According to DFT (PBEsol), Sn₂SiGeO₈ (space group Pmmm) (remark: doubtful: the cell and its end members may not have kept one structure) has an energy of mixing from SnGeO4 and SnSiO4 in the Pmmm structure of -2.725 meV/atom.